| formula | space group | system | functional | remark | result |
|---|---|---|---|---|---|
| m-HfO₂ | - | Fᵢ-Ti_Hf associate, charge -2, spin 1/2, about C1 symmetry, nucleus: O with 1 Ti at 1.99 Å and 2 Hf at 2.01 to 2.02 Å, 1.99 Å from the atom with the most spin | DD-PBE0 on HSE06 geometries | - | a_iso(¹⁷O) 4.68 MHz; anisotropic ¹⁷O hyperfine coupling constant b (A∥ = a + 2b) -2.14 MHz; nuclear quadrupole coupling constant of ¹⁷O 1.80 MHz; site spin magnetisation (Voronoi-cell integration) 0.017 electrons |
| gas-phase proton-transfer reaction SiH₂(OCH₃)₂ + H₂ → SiH₃OCH₃ + CH₃OH | - | - | CCSD(T)//ωB97X-D3(BJ) | the same calculation in ωB97M-V missed its lab check on activation energies | enthalpy barrier at 298 K with respect to the free reactants on the singlet potential energy surface 221.6 kJ/mol |
| Ti(OiPr)4 adsorbed on fluorinated bixbyite In2O3(111), with 3.4 bridging F per nm² | - | molecular adsorption, coverage 0.56 nm⁻² | r2SCAN+rVV10 | a bond of the surface opens | adsorbate net charge from Bader analysis 0.07 e; change in vacuum level on adsorption -1.17 eV |
| a bilayer of PtSSe (Se-Pt-S from the bottom) on GaS in AbbA AcB stacking | - | sites lettered from the bottom, anions in capitals, strained to a common lattice | rev-vdW-DF2 | not checked against measurements | Δφ (electrostatic potential in vacuum, above minus below) -782.7 mV |
| orthorhombic RhSi | Pnma | vacancy-mediated ruthenium diffusion, Rh sublattice, paired with V_Rh, lattice parameters b < a < c | PBEsol on r2SCAN geometries | not checked against measurements | solute–vacancy binding energy (positive = attractive) 0.05 eV |
| N on O's site with added F near the interface of amorphous HfO2 on amorphous In2O3 | - | 0.6 Å into the amorphous In2O3 from interface 1 | HSE06 | one site in one model; its depth differs with its charge; this method missed its lab check | isotropic 14N hyperfine splitting constant of the atom bearing the most spin density, in the -1 charge state 28.2 MHz |
| ZnO | - | Na_Zn-Ag_Zn associate, charge -1, spin 1/2, about Cs symmetry, nucleus: O with 2 Zn at 1.92 Å, 1 Ag at 2.02 Å and 1 Na at 2.25 Å, 2.02 Å from the atom with the most spin | DD-PBE0 on HSE06 geometries | sensitive to the k-mesh | a_iso(¹⁷O) -34.4 MHz; anisotropic ¹⁷O hyperfine coupling constant b (A∥ = a + 2b) -45.8 MHz; nuclear quadrupole coupling constant of ¹⁷O -5.76 MHz; site spin magnetisation (Voronoi-cell integration) 0.282 electrons |
| acid hydrolysis of the Si–O bond in the SiO₂ cluster model Si(OH)₃-OSiH₃ by aqueous H₃O⁺ | - | associative pathway, 4 additional explicit waters, etchant concentration 1 mol/L | ωB97M-V/C-PCM//B3LYP-D4 | this method missed its lab check; in ωB97M-V/SMD it lies below a neighboring minimum, so is no barrier from that side; probably too high, as the hydronium must stay beside the bond | relative Gibbs energy of TS1 (Si-O formation, 25 °C, separated reactants taken as zero) 64.3 kJ/mol; relative Gibbs energy of TS2 (hydrogen transfer, 25 °C, separated reactants as zero) 82.1 kJ/mol |
| α-cristobalite SiO2(101) with 4.9 single silanols per nm² | - | band of the symmetric C-H stretch of CH3 bonded to C (one mode per cell) at the reacting site after the step O-SiMe3* + ZnEt2 → O-ZnEt* + SiMe3Et (earlier: SiMe3(NMe2) binds at O-H and loses NMe2 as HNMe2), 1.6 nm² cell | PBEsol | such values missed their lab check in r2SCAN+rVV10; the product may have lower forms | harmonic normal-mode frequency 2939 cm^-1 |
| O interstitial close to the Si(111)/SiO₂ interface | - | 0.6 Å on the Si side of interface 1, coordinated by 2 Si at charge 0 and by 2 Si at charge -2 | TASK | one site in one model; one charge is only metastable; its depth differs with its charge; the same calculation in HSE06 missed its lab check | 0/-2 CTL with respect to the VBM of Si 2.31 eV |
| monoclinic Hf₀.₇₅Zr₀.₂₅O₂, space group P21/c, doped with yttrium (12.5% of cation sites) and containing 3.12% compensating oxygen vacancies | - | fully relaxed, single Hf₂₁Zr₇Y₄O₆₂ SQS | HSE06 on r2SCAN+rVV10 geometries | not checked against measurements | HOMO energy relative to the polar Pca2_1 phase, anion-aligned -0.02 eV; CBM position referenced to the CBM of the polar Pca21 phase, using anion alignment -0.27 eV |
| beta-Ga₂O₃ | - | Liᵢ-Fe_Ga associate, charge +1, spin 5/2, on the Ga site with 6 O at a mean 2.00 Å, about C1 symmetry, nucleus: O with 1 Li at 1.83 Å, 2 Ga at 1.87 to 2.04 Å and 1 Fe at 2.00 Å, 2.0 Å from the atom with the most spin | HSE06 | - | p contribution to the site's PAW-sphere spin magnetisation 0.086 electrons |
| pristine AlN (101̄0) facet | - | surface Al atom (bonded to H and 3 N; 0.1 Å above the adsorbate-free surface's top heavy atom) beside reacted SiH3(NiPr2) (split into C6H16NSi (on Al and N) and H (on Al)), adsorbate coverage of 1.08 per nm² | r2SCAN ΔSCF on r2SCAN+rVV10 geometries | its lab check passed, but had no case like this; other products may be lower | XPS chemical shift of Al 2p3/2 from the substrate component 0.56 eV; Al 2p3/2 core-level shift excluding final-state screening, relative to the same line of the substrate 0.42 eV; final-state relaxation term in BE(Al 2p3/2) − BE(substrate Al 2p3/2) 0.14 eV |
| aqueous conversion of [Cu(CN)2(H2O)]⁻ (T-shaped, singlet, ligand bound by 2 C) to [Cu(CN)2]⁻ (linear, singlet, ligand bound by 2 C) | - | balanced by liquid water; ligand, in any protonation state: cyanide | PBE0-D3(BJ)/SMD//B3LYP-D4 with no outer waters | not checked against measurements | ΔG° at 25 °C -7.0 kJ/mol |
| bare TiN(100) | - | one impact of a neutral 15 eV Ar atom, incident along the normal, aimed at a point 0.1 Å from the highest Ti atom, on a line that passes 0.10 Å from Ti 0.2 Å below the top and 0.10 Å from N 2.2 Å below the top, slab at 0 K, at the moment of the greatest force on the projectile | RPBE on r2SCAN geometries | not checked against measurements; one trajectory, not a mean | potential energy V (zero for the slab at rest with the projectile far away) 10.43 eV |
| diamond cubic Si | Fd-3m | As on Si's site next to Pt on Si's site, in its lowest form at each charge | DD-r2SCAN | - | ε(+1/0) − Ev 0.57 eV; pressure coefficient of ε(+1/0) − EV 2 meV/GPa; linear pressure coefficient of E_CBM − ε(+1/0) -19 meV/GPa |
| reaction Cu(P(CH3)3)(acac)* → Cu(CH3C(O)CHC(CH2)O)(P(CH3)3)* + H* on Al-terminated θ-CuAl2(001) precovered with 5.5 CH3 per nm² | - | 1.83 nm² cell, acac: acetylacetonate | harmonic transition-state theory on optB88-vdW//rev-vdW-DF2 | the same calculation in rev-vdW-DF2 missed its lab check on clean surfaces' barriers; the surface itself rearranges; the layer rearranges into a higher form than its reference, and a lower one may exist; it may split as it lands; may be too fast, as any rise to the separated fragments isn't counted | log10 of the forward rate constant in s⁻¹ at 200 °C -1.7; log10 of the forward rate constant in s⁻¹ at 300 °C 0.9; log10 of the forward rate constant in s⁻¹ at 400 °C 2.7 |
| gas-phase ligand transfer Ir(acac)(CO)₂ + TiCl₄ -> IrCl(CO)₂ + Ti(acac)Cl₃ | - | acac: acetylacetonate | PW6B95-D3(BJ)//ωB97X-D3(BJ) | not checked against measurements | TS enthalpy at 298 K relative to separated reactants (singlet pathway, step 2 of 2) -46.3 kJ/mol |
| Si₂Cl₆ adsorbed on the Ni/Si-terminated (111) surface of NiSi at an acetylacetonate precoverage of 1.9 nm⁻² | - | 1.54 nm² cell, acac: acetylacetonate | rev-vdW-DF2 | this method missed its lab check on clean surfaces; the clean surface's cell may differ in width | ΔE_ads relative to the clean surface (positive = weaker adsorption) -0.09 eV |
| hydroxylated monoclinic ZrO2(-111), with 4.5 bridging OH per nm² | - | reaction O-H* + Ta(NtBu)(NEt2)3 → O-Ta(NtBu)(NEt2)2* + HNEt2 (first ligand exchange), 1.33 nm² cell | r2SCAN+rVV10 | - | ZPE shift of the forward reaction barrier, from the adsorbed state -0.02 eV; zero-point vibrational energy (ZPVE) correction to the TS energy, relative to the separated reactants -0.04 eV; zero-point energy correction to the adsorption energy before reaction -0.02 eV; zero-point energy correction to the reaction energy from the separated reactants to the separated products 0.00 eV |
| Ti | P63/mmc | free-standing 0.46 nm thick (0001) film, 2 atomic layers, 300 K, current along [11-20] | PBEsol on rescaled r2SCAN geometries | not checked against measurements | G_ball/W 8.74 G₀/nm; Sharvin conductance per unit area 1.48 ×10¹⁵ S/m²; Sharvin conductance per unit area relative to the bulk value 2.26; σ/σ_bulk (same constant τ) 1.62; fraction of the ballistic conductance carried by the more conductive spin channel 50 % |
| a free-standing (101) film of 6 cation layers cut from anatase (I41/amd) TiO2 | - | 2×1 cell, bare, doped with 1 Mg for Ti and 1 O vacancy per 39 Å² cell, dopants in the outermost cation layer | r2SCAN+rVV10 | not checked against measurements | average ECN of Mg 4.0; mean distance from Mg to its bonded neighbours 1.967 Å; mean QTAIM charge of Mg 1.68 e; separation of the closest Mg–V_O pair 2.00 Å; change in bond vectors far from the dopant atoms (mean) 0.01 Å |
| non-crystalline In-Ga oxide of metal composition In:Ga = 3:1 | - | In atom (bonded to 5 O; 3.26 Å from the defect) at an O vacancy (charge 0; the missing O was bonded to 4 In; nearest metals In at 1.7 Å, In at 2.2 Å, In at 2.4 Å, In at 2.8 Å and In at 3.3 Å) | r2SCAN | not checked against measurements; a learned potential made the glass; it may ionize in a larger cell; with the core hole its sign may differ | In 1s binding energy shift in the initial-state approximation, relative to the In mean in the pristine film -0.23 eV; In 1s binding energy shift in the initial-state approximation, relative to the same atom without the defect 0.03 eV |
| monoclinic Hf₀.₅Zr₀.₅O₂, space group P21/c, doped with praseodymium (6.25% of cation sites) and containing 1.56% compensating oxygen vacancies | - | fully relaxed, single Hf₁₅Zr₁₅Pr₂O₆₃ SQS | PBEsol | not checked against measurements; 4f levels left out | theoretical VBM–CBM gap (counting any defect levels) 3.59 eV |
| low-density a-InGaZnO₄ (ρ = 5.53 g/cm³) | - | In atom (bonded to 5 O; 3.81 Å from the defect) at an O vacancy (charge 0; the missing O was bonded to 2 In and 2 Ga; nearest metals Ga at 1.8 Å, In at 1.9 Å, Ga at 2.4 Å, In at 2.6 Å and Ga at 3.4 Å) | r2SCAN | such values missed their lab check, which had only other elements; a learned potential made the glass | ¹¹⁵In nuclear quadrupole coupling constant (C_Q) -223 MHz; quadrupole asymmetry parameter η 0.56 |
| ordered Hf₀.₅Zr₀.₅O₂ | Pc | Y_Hf-La_Zr associate, ordered phase of the alloy, minimum-energy defect configuration at each q | DD-r2SCAN | the pair may not be bound; not checked against measurements | ε(0/-2) − Ev 1.38 eV; pressure coefficient of ε(0/-2) − EV 4 meV/GPa; linear pressure coefficient of E_CBM − ε(0/-2) 10 meV/GPa |
| Si-N bond cleavage in Si(NHSiH₃)₂(OH)-NHSiH₃ (silicon nitride cluster model) by CH3COOH in water | - | 3 added explicit waters, c(etchant) = 1 mol/L, associative path instead of the lowest path located | ωB97M-V/C-PCM//B3LYP-D4 | this method missed its lab check; ωB97M-V's Si-N barriers are far below those from measured etch rates | Gibbs free energy barrier at 25 °C (largest rise from the reactants or any preceding minimum) 75.1 kJ/mol |
| In-Ga-Zn oxide (amorphous, 2:1:2 metal atomic ratio) | - | 11 O atoms (those within 4 Å of the defect) at interstitial H (charge -1; as H on metal; nearest metals In at 1.8 Å, In at 2.2 Å, Ga at 2.7 Å, Zn at 2.8 Å and Ga at 2.9 Å) | r2SCAN | not checked against measurements; a learned potential made the glass; usually not the lowest form at this charge; without the cell's charged background, about 0.2 eV higher per unit of positive charge | mean initial-state chemical shift in O 1s binding energy with respect to the same sites in the defect-free host -0.21 eV |
| tetragonal HfSiO₄ | I4₁/amd | Mg_Si | HSE06 | a further charge may be stable | highest stable charge q 2 e; lowest stable charge state -2 e |
| H interstitial in amorphous In-W-O (In:W = 5:1) | - | realization no. 6 of the 165-atom cell | HISS | a learned potential made the glass; not checked against measurements | (+1/-1) transition level below the conduction band minimum (most stable site for each charge state, hydride only for charge -1) -0.47 eV; energy separation EC − ET for the +1/-1 transition between the lowest-energy sites of the two charge states -0.27 eV |
| Ir(100) slab with a NH adsorbate layer | - | cell cross-section 1.19 nm^2 | optB88-vdW//rev-vdW-DF2 | the surface itself rearranges; at best metastable in rev-vdW-DF2; a forced packing, past saturation | E_f per adsorbate at 14.3 nm⁻² (average, referenced to NH₃(g) and H₂(g)) 0.60 eV |
| CO on Se's site in free-standing monolayer 1T-PtSe2 | - | - | r2SCAN+rVV10 | - | preferred charge state when the Fermi level lies at the middle of the band gap 0.00 e |